| compound | symmetry | case | method | remark | result |
|---|---|---|---|---|---|
| ordered Sn₀.₅Ge₀.₅O₂(1 0 0) surface | #47 | t_film = 7.6 Å | BEEF-vdW | - | ionization potential 6.8 eV |
| cobalt chromium oxide (CoCrO₄) | #63 | (1 1 0) surface, t_film = 13.4 Å | HSE12s | - | maximum site-projected spin moment 2.742 μB |
| strontium titanium fluoride (SrTiF₅) | #15 | neutral fluorine self-interstitial, 28-atom host supercell | r2SCAN+rVV10 | - | theoretical largest Eg near the Fermi energy 4.590 eV; theoretical E_LUMO − E_HOMO 0.000 eV |
| MnPd14Cu | P4/mmm | neutral Pd vacancy (site 2 of 5), 32-atom cell, from the pure elements | r2SCAN+rVV10 | - | defect formation enthalpy ΔHf 1.3 eV |
| SrIn₈ intermetallic | #139 | (1 0 0) surface, t_film = 9.8 Å | r2SCAN meta-GGA | doubtful: the cells may differ in a second way, such as a distortion that only some of them made, so their differences needn't come from the stated change | geometric slab thickness excluding atomic radii 8.976 Å |
| LaScGe₂O₇ | #5 | neutral oxygen monovacancy (site 2 of 4), 33-atom supercell, referenced to the pure elements | MACE-MPA-0 (machine-learned potential) | - | defect formation enthalpy ΔHf 3.8 eV |
| magnesium tantalum manganese nitride (Mg₄Ta₃MnN₈) | #166 | neutral manganese antisite on the tantalum site, 32-atom host supercell | r2SCAN meta-GGA | - | mean density of states in a window of roughly ±0.4 eV centred on EF 0.251 states/eV per atom; spin polarisation near the Fermi level 48.10 %; cell spin magnetic moment 12.06 μB; maximum site-projected spin moment 3.956 μB |
| NiAsO4 | I41md | - | WC | - | magnetic moment 0.2 Bohr magnetons per atom |
| yttrium scandium nitride (YScN₂) | #164 | carbon-for-nitrogen substitution (next to 6 Y), 1 of 24 replaced | DFT-LDA | doubtful: the run may have ended in a false, metastable or unconverged electronic or spin state | cell spin magnetic moment 0.001 μB; maximum site-projected spin moment 0.000 μB |
| Co₂Pt intermetallic | #139 | (1 1 0) surface, t_film = 7.4 Å | HSE06 hybrid DFT | - | magnetic moment 1.5 Bohr magnetons per atom |
| Mg₂NiCu intermetallic | #225 | gold-for-copper substitution, 1 of 8 replaced | SCAN+rVV10 | doubtful: it includes the strain energy of another functional's geometry | substitution energy E_sub -1.3 eV |
| FePd2Ni5 | I4/mmm | (100) surface, 9.1 Å film | DFT (PBEsol) | - | ⟨dNN⟩ 2.425 Å; geometric slab thickness excluding atomic radii 7.616 Å; minimum distance between any two atoms 2.351 Å |
| Fe2Ru3CoAl6 | Amm2 | - | PET-OMat-S (machine-learned potential) | - | Hill shear modulus 79.50 GPa; Young's modulus (Voigt–Reuss–Hill average) 208.1 GPa; ω_max(Γ) of the simulation cell 357.6 cm^-1; E_mix (ref. Fe₅CoAl₆ and Ru₅CoAl₆, both Cmmm) -3.322 meV atom⁻¹; VRH Poisson's ratio 0.309; polycrystalline longitudinal sound velocity 6.466 km/s |
| Fe₂AlB₂ MAB phase | - | zinc-for-aluminum substitution, 20% Zn-doped | HSE06 hybrid DFT | - | mean density of states in a window of roughly ±0.4 eV centred on EF 0.182 states/eV per atom; spin polarisation near the Fermi level -15.12 %; cell spin magnetic moment 16.51 μB; maximum site-projected spin moment 1.892 μB |
| sigma-Ni2P2O7 | P21/c | (010) surface, 4.9 Å film | HSE06 hybrid DFT | not the ground state | ionization potential 8.2 eV |
| niobium platinum sulfide (NbPtS₄) | #164 | bromine-for-sulfur substitution (next to 3 Nb), 1 of 16 replaced | DFT-LDA | doubtful: it includes the strain energy of another functional's geometry | substitution energy E_sub -0.4 eV |
| Zr₈CN₂(0 0 1) surface | #12 | t_film = 4.9 Å | r2SCAN meta-GGA | - | surface energy γ 1.6 J m⁻² |
| lead copper fluoride (PbCuF₄) | #12 | (0 1 0) surface, t_film = 8.6 Å | LDA+U | - | magnetic moment 0.2 Bohr magnetons per atom |
| Ag2CdSiS3Se | Cm | - | MS0 | doubtful | mh* (harmonic average over directions) 0.912 m_0 |
| Fe12Ir2AlSn | P2/m | - | r2SCAN meta-GGA | - | magnetic moment 2.2 Bohr magnetons per atom |
| V₆RhCo intermetallic | #200 | neutral rhodium monovacancy, 32-atom supercell, referenced to the pure elements | MACE-MPA-0 (machine-learned potential) | - | defect formation enthalpy ΔHf 3.5 eV |
| RuIr₇ intermetallic | #225 | manganese-for-iridium substitution (next to 12 Ir), 1 of 28 replaced | r2SCAN+rVV10 | - | mean density of states in a window of roughly ±0.4 eV centred on EF 0.909 states/eV per atom; spin polarisation near the Fermi level -0.41 %; maximum site-projected spin moment 3.519 μB |
| indium tin bismuth antimonide (In₄Sn₄Bi₃Sb) | #215 | - | PET-OMat-S (machine-learned potential) | - | vt (polycrystal) 1.160 km/s; θD from the mean sound velocity 119.7 K |
| lead cadmium mercury selenide (PbCd₂Hg₂Se₅) | #1 | - | DFT-LDA | - | theoretical largest Eg near the Fermi energy 0.713 eV; theoretical E_LUMO − E_HOMO 0.713 eV |
| ordered Cd₀.₃₇₅Hg₀.₅Zn₀.₁₂₅Te | #6 | neutral tellurium antisite on the mercury site (site 2 of 4), 32-atom host supercell | HSE06 hybrid DFT | - | theoretical largest Eg near the Fermi energy 0.829 eV; theoretical E_LUMO − E_HOMO 0.829 eV |
| cobalt indium selenide (Co₄InSe₈) | #119 | sulfur-for-selenium substitution (3-fold site), 1 of 16 replaced | DFT-LDA | doubtful: it includes the strain energy of another functional's geometry | substitution energy E_sub -0.3 eV |
| HfSeTe(1 0 0) surface | #216 | t_film = 9.7 Å | HISS | - | CBM depth below vacuum 4.9 eV |
| VPd6Cu5 | Cmmm | (010) surface, 11.7 Å film | DFT (PBEsol) | - | surface energy γ 1.8 J m⁻² |
| BaH₄O₂Br₂ | #15 | neutral hydrogen monovacancy (site 1 of 2), 36-atom supercell, referenced to the pure elements | DFT-LDA | doubtful: it includes the strain energy of another functional's geometry | defect formation enthalpy ΔHf 3.0 eV |
| H₃OBr | #160 | - | r2SCAN+rVV10 | doubtful: it relaxed to a cell whose proportions differ from the given one's by over 8% | electron effective mass 0.35 m_0 |
| In₇Al₂₈As₁₂S₂Sb₂₁ | #1 | near pair | HSE06 hybrid DFT | - | theoretical largest Eg near the Fermi energy 0.627 eV; theoretical E_LUMO − E_HOMO 0.627 eV |
| ZrVSb | I4/mmm | - | DFT (PBEsol) | - | mean density of states in a window of roughly ±0.2 eV centred on EF 0.630 states/eV per atom; Hill shear modulus 50.75 GPa; Young's modulus (Voigt–Reuss–Hill average) 135.6 GPa; second-order elastic constant C11 166.1 GPa; second-order elastic constant C12 117.9 GPa; second-order elastic constant C13 112.0 GPa |